Simulation summary

(101) surface of α-cristobalite SiO2 with 4.9 Q³ silanols/nm², band of the wag of CH2 bonded to C and N (the higher in wavenumber of 2 such; one mode per cell) at the reacting site after the step O-H* + SiMe3(NEt2) → O-SiMe2(NEt2)* + CH4, slab model with a cell area of 1.6 nm² by DFT-PBEsol (remark: not checked against measurements; the product may have lower forms) → IR intensity per cell with the field normal to the surface 0.1 km/mol